At the DFT (r2SCAN) level, orthorhombic GaLiSSe (space group I2_12_12_1) (-2% biaxial strain in the (010) plane) shows a wavenumber of the lowest-lying optical phonon at the Brillouin zone centre (negative if imaginary) of 90.59 cm^-1.